Formula  Space group  Case  Theory  Remark  Result
PbHg2SeTe2  Cm  -  WC  -  mean electron effective mass 0.18 electron masses
LaScAg2Cd2P4  P3m1  -  PBE0  -  calculated band gap 1.73 eV
HfZr5S6  P-62m, hexagonal  -  TM  -  formation energy -1.46 eV per atom
VMnFeMg  P-43m, cubic  -  DFT-PBEsol  doubtful  volume 12.7 Å³ per atom
B2 CoGa  Pm-3m  at 15 GPa  WC  -  calculated band gap 0.00 eV
Ga4SnSb2Se  I-42m  -  DFT-r2SCAN  -  shear modulus (Hill average) 30.91 GPa; Young's modulus (Hill average) 77.15 GPa; elastic constant C11 79.58 GPa; elastic constant C12 37.99 GPa; elastic constant C13 35.92 GPa
YPt2Pb  P6_3/mmc, hexagonal  -  AM05  -  density of states within about 0.2 eV of the Fermi level 0.516 states/eV per atom
Ga2SSe2  P-3m1, trigonal  -  HSE06+D3(BJ)  -  calculated band gap 0.47 eV